Simulation summary

AlCdZr2Ni4In2 (#38) | DFT-PBEsol | highest phonon frequency at q = 0 for the cell used in the calculation: 255.1 cm^-1
zincblende Si0.5Ge0.5 (#216) | DFT-PBE | highest phonon frequency at q = 0 for the cell used in the calculation: 398.5 cm^-1
ordered Zn0.5Cd0.5Te (#115) | DFT-PBEsol | highest phonon frequency at q = 0 for the cell used in the calculation: 173.6 cm^-1 | energy of mixing ΔE_mix (reference states: CdTe and ZnTe, both in space group F-43m): 10.28 meV per atom
Al5Cu2Ni3 (#12) | EAM (force field) | highest phonon frequency at q = 0 for the cell used in the calculation: 318.8 cm^-1
ordered Sn0.5Si0.5O2 (#7) | rigid-ion Morse (force field) (remark: doubtful: it relaxed to a cell whose proportions differ from the given one's by over 8%) | highest phonon frequency at q = 0 for the cell used in the calculation: 1027 cm^-1
Sn2Pb2P2BrCl (P2/m) | DFT-PBE | highest phonon frequency at q = 0 for the cell used in the calculation: 245.2 cm^-1 | energy of mixing ΔE_mix (reference states: SnPbPBr and SnPbPCl, both in space group P2/m): -0.468 meV per atom
Th2O2SeS (P4mm) | DFT-r2SCAN | highest phonon frequency at q = 0 for the cell used in the calculation: 506.2 cm^-1 | energy of mixing ΔE_mix (reference states: ThOSe and ThOS, both in space group P4/nmm): 10.11 meV per atom
SrCaScVO6 (I-4) | DFT-PBEsol | highest phonon frequency at q = 0 for the cell used in the calculation: 798.0 cm^-1
SnMoO5 (#26) | PET-OMAD-S (machine-learned potential) | highest phonon frequency at q = 0 for the cell used in the calculation: 986.8 cm^-1
AlBN2 (#38) | r2SCAN+rVV10 | highest phonon frequency at q = 0 for the cell used in the calculation: 1335 cm^-1
GaBAl4N6 (#8) | MACE-MPA-0 (machine-learned potential) | highest phonon frequency at q = 0 for the cell used in the calculation: 846.9 cm^-1
ordered Al0.25Ga0.75Sb (#215) | PET-OMat-S (machine-learned potential) | highest phonon frequency at q = 0 for the cell used in the calculation: 303.6 cm^-1 | energy of mixing ΔE_mix (reference states: GaSb and AlSb, both in space group F-43m): 1.262 meV per atom
IrRhPt2O8 (#47) | MACE-MPA-0 (machine-learned potential) | highest phonon frequency at q = 0 for the cell used in the calculation: 622.1 cm^-1
Ge2CSi3N8 (#6) | SevenNet-l3i5 (machine-learned potential) | highest phonon frequency at q = 0 for the cell used in the calculation: 1049 cm^-1
Ba2TiSnO6 (#225) | DFT-PBEsol | highest phonon frequency at q = 0 for the cell used in the calculation: 750.9 cm^-1
ZrTa3C4 (#221) | MACE-MPA-0 (machine-learned potential) | highest phonon frequency at q = 0 for the cell used in the calculation: 643.1 cm^-1 | energy of mixing ΔE_mix (reference states: TaC and ZrC, both in space group Fm-3m): -26.89 meV per atom